First-principles data

compound  symmetry  system  theory  remark  result
SnCuLa<sub>3</sub>Se<sub>7</sub>  P6<sub>3</sub>  uniaxially strained by -4.5% along [11-20], zero transverse strain  PET-MAD-S 1.6+D3(BJ) (machine-learned potential)  doubtful  energy relative to the unstrained cell 14.59 meV/atom; uniaxial stress, positive in tension -4.208 GPa
MoCo2  Fd-3m  -  SevenNet-0 (machine-learned potential)  -  bulk modulus 266 GPa
SnPbNa<sub>2</sub>Cl<sub>6</sub>  R3  -2% uniaxial deformation along [0001]  DFT-HSE06  -  theoretical band gap 4.31 eV
MgBaH<sub>2</sub>O<sub>2</sub>At<sub>2</sub>  Cm  -  DFT-HSE06  without LO-TO splitting  top optical phonon 3761 cm⁻¹
Al<sub>2</sub>MoW  Pm  -  MACE-MPA-0 (machine-learned potential)  -  lowest optical phonon at the zone centre (negative if imaginary) 120.6 cm⁻¹
V<sub>3</sub>Zr  Fm-3m  lattice fixed to that of TiV<sub>3</sub>  DFT-HSE06  -  theoretical band gap 0.00 eV
NiRu<sub>2</sub>Y<sub>3</sub>  P4/mmm  -  PET-OMat-S (machine-learned potential)  -  elastic constant C44 30.88 GPa; Poisson's ratio (Hill average) 0.325; longitudinal speed of sound in a polycrystal 4.491 km/s; transverse speed of sound in a polycrystal 2.287 km/s; elastic Debye temperature 283.1 K
Ba2SrCa3As6  R32  -  BEEF-vdW  -  shear modulus (Hill average) 23.05 GPa; Young's modulus (Hill average) 57.45 GPa; highest zone-centre vibration of the computed cell 213.4 cm⁻¹; energy of mixing from BaCaAs2 and SrCaAs2 in the P-6m2 structure 5.524 meV/atom; Poisson's ratio (Hill average) 0.246; longitudinal speed of sound in a polycrystal 4.090 km/s
PdTlKClBr<sub>3</sub>  Pm  -  DFT-PBEsol  doubtful  static permittivity 8.9
Zr<sub>4</sub>Si<sub>2</sub>CN  P-3m1  -  HISS  -  lowest optical phonon at the zone centre (negative if imaginary) 91.10 cm⁻¹
Nb4MoWC2N4  Cm  -  WC  doubtful: it includes the strain energy of another functional's geometry  energy of mixing from Nb2WCN2 and Nb2MoCN2 in the Amm2 structure -1.192 meV/atom
Ga<sub>5</sub>RuSc  P4/mmm  -  DFT-HSE06  -  density of states within about 0.2 eV of the Fermi level 0.283 states/eV per atom; shear modulus (Hill average) 49.02 GPa; Young's modulus (Hill average) 126.8 GPa; elastic constant C11 183.9 GPa; elastic constant C12 31.34 GPa; elastic constant C13 82.77 GPa